{"formula": "orthorhombic Cs2BaSrSb2", "sg": "Pccm, no. 49", "case": "SL with (m, n) = (1, 1)", "xc": "DFT-HSE06", "average distance between Ba and its 4 nearest neighbours [Å]": 3.472}